DFT results

Compound; Case; Theory; Bond length from Ru to the ligand's alcohol O [Å]; Shortest bond length from Ru to the ligand's carboxyl O [Å]; Longest bond length from Ru to the ligand's carboxyl O [Å]; Bond length from Ru to hydroxide [Å]; Bond length from Ru to water [Å]
[Ru(C6H5O7)(OH)(H2O)2]⁻(aq); "octahedral, doublet, ligand bound by 1 alcohol O and 2 carboxyl O, protonated at carboxyl O; ligand, in any protonation state: citrate"; B3LYP-D4/C-PCM with no outer waters; 1.967; 2.047; 2.079; 1.962; 2.149